DFT results

Calculations on a nearest-neighbor Si_Ga–H_i pair in GaAs (charge 0) with DFT (r2SCAN) (remark: such values missed their lab check; one k-point can split like atoms by about 0.3 eV) yield an initial-state As 3d binding-energy shift from the perfect crystal (mean over 3 atoms 2.5 Å from the defect's centre) of 0.15 eV, an initial-state As 3d binding-energy shift from the perfect crystal (one atom 3.6 Å from the defect's centre, the lower in value of 2 sorts there) of -0.19 eV and an initial-state As 3d binding-energy shift from the perfect crystal (mean over 3 atoms 3.6 Å from the defect's centre, the higher in value of 2 sorts there) of 0.00 eV.